First-principles data

| Compound | Symmetry | System | Method | Result | experiment |
|---|---|---|---|---|---|
| Ti2TaAl | I4/mmm | - | r²SCAN | volumetric mass density 7.49 g/cm^3; atomization energy per atom 5.43 eV per atom; Fermi-level density of states 0.835 per eV per atom | - |
| SrIn2O4 | Pnma, No. 62 | - | r2SCANh | calculated E_gap 3.44 eV | band gap = 3.6 eV (tunnel structure) |
| PON | I212121, No. 24 | (100) face | r²SCAN | IP 8.71 eV | - |
| LiZnBeAlS4 | Pc, No. 7 | - | DD-r2SCANH with spin-orbit coupling | calculated E_gap 5.49 eV | - |
| BaNi5Ga3 | P63/mmc, No. 194 | (0001) face, nonmagnetic calculation | r²SCAN | E_vac − EF 1.79 eV | - |
| Zr3CoSi3 | C2/m | - | r²SCAN | compression modulus 156 GPa | - |
| KLiSn2 | P-1 | - | r2SCAN+rVV10 | modulus of rigidity (G) 7 GPa; Young's modulus 18 GPa | - |
| FePd | C2/m, No. 12 | - | r²SCAN | modulus of rigidity (G) 60 GPa; Young's modulus 162 GPa | - |
| Sc2NH2 | R-3m, No. 166 | - | vdW-DF-cx | V/N 11.6 Å^3/atom | - |
| Cs3KRa4Bi4Te4O24 | P-42m, No. 111 | - | GGA-PBEsol | modulus of rigidity (G) 62 GPa; Young's modulus 158 GPa | - |
| Ni2BeSi | Fm-3m, No. 225 | (331) face, nonmagnetic calculation | r²SCAN | E_vac − EF 4.81 eV | - |
| YAl3O6 | C2/c, No. 15 | interstitial H atom (H_i) | r²SCAN | Eb of one added H atom -2.61 eV; ΔV on adding one H atom 3.2 Å3; change in total magnetic moment of the cell on adding one H atom 1 Bohr magnetons | - |
| KLi8CuCo5Si5O20 | Pc, No. 7 | - | r2SCAN+U | calculated E_gap 1.52 eV | - |
| Pb12O17 | P2/m, No. 10 | (100) face | r²SCAN | DFT-r2SCAN H2O adsorption energy -0.62 eV | - |
| TaW2Mo | P1 | - | r²SCAN | compression modulus 279 GPa | - |
| Sc3ReC4 | Immm, No. 71 | - | r²SCAN | V/N 11.6 Å^3/atom | - |